Computed values

| crystal | space group | theory | theoretical Eg^dir [eV] | theoretical E_gap with SO coupling [eV] | theoretical SOC-corrected minimum direct gap [eV] |
|---|---|---|---|---|---|
| Rb₂PdTe₃O₁₂ | R3̄m | HSE06 | 3.00 | 2.93 | 3.00 |